Calculated properties

Task: estimate the r2SCAN+rVV10 result for a neutral I vacancy in KSrBrI2 (Cmcm) (30-atom cell, from the pure elements) (remark: doubtful: it includes the strain energy of another functional's geometry).
Answer: formation energy E$_f$ 4.2 eV

Q: What does r2SCAN+rVV10 give for Pd3Ni3Ge2Si (P31m)?
A: The electronic density of states near the Fermi level (within about 0.4 eV) is 0.285 states/eV per atom.

Q: What does HISS give for TiNb$_2$Mo (Fm$\bar{3}$m)?
A: The calculated electronic band gap is 0.0 eV.

Task: estimate the MACE-MPA-0 (machine-learned potential) result for Nb$_4$Ru$_5$Zn (P4/mmm) (remark: without LO-TO splitting).
Answer: top zone-centre optical mode 233 cm-1

Q: What does PBEsol give for Ta$_2$W$_5$ (C2/m)?
A: The E$_{form}$ is -0.1 eV atom⁻¹.

Task: estimate the r2SCAN+D3(BJ) result for a chlorine-for-oxygen substitution (6-fold site) in Sr$_6$NbO$_8$ (I4/mmm) (1 out of 16).
Answer: substitutional energy 4.4 eV

Q: What does HISS give for ZrCuGe(001) (Pnma) (film thickness 7.3 Å)?
A: The electronic density of states near the Fermi level (within about 0.2 eV) is 0.453 states/eV per atom.

Task: estimate the PBEsol result for the (110) surface of Hf3Ru2Ni (P4/mmm) (11.3 Å film).
Answer: surface energy 2.2 J/m2

Q: What does LDA+U give for NiO (I4/mmm)?
A: The net magnetization is 1.0 Bohr magnetons per atom.

Q: What does PBEsol give for BaMg$_2$PtAg (Fmm2)?
A: The lattice constant a is 6.237 angstrom, the b is 6.247 angstrom, the c is 12.22 angstrom, the density is 6.821 g cm⁻³, the average distance from each atom to its closest neighbor is 2.848 angstrom and the mean Ag–neighbor distance (5 nearest neighbors) is 2.833 angstrom.

Q: What does PET-OMat-S (machine-learned potential) give for an iron-for-cobalt substitution in CuCoSnS$_4$ (Imma) (1 out of 4)?
A: The substitutional energy is 0.1 eV.

Task: estimate the PBEsol result for a tin-for-silicon substitution (site 3 of 8) in Si$_8$CGe$_7$ (Pm) (1 out of 16).
Answer: electronic density of states near the Fermi level (within about 0.4 eV) 0.112 states/eV per atom

Q: What does r2SCAN give for HgGeSe(11$\bar{2}$0) (P3m1) (film thickness 5.9 Å)?
A: The calculated E$_g$^dir is 0.667 eV.

Task: estimate the HSE06 result for Ta$_2$VC$_2$(11$\bar{2}$0) (R$\bar{3}$m) (film thickness 9.2 Å).
Answer: electronic density of states near the Fermi level (within about 0.2 eV) 0.443 states/eV per atom

Q: What does HSE06 give for Tl$_2$MnSnCl$_6$(11$\bar{2}$0) (R$\bar{3}$) (film thickness 14.8 Å) (remark: not the ground state; doubtful: the result may have an error that comes from the set-up or the analysis)?
A: The largest on-site spin moment is 4.574 μ_B.

Q: What does LDA give for CrMnSe$_4$ (P2/m) (remark: doubtful: it includes the strain energy of another functional's geometry)?
A: The E$_{form}$ is -0.4 eV atom⁻¹.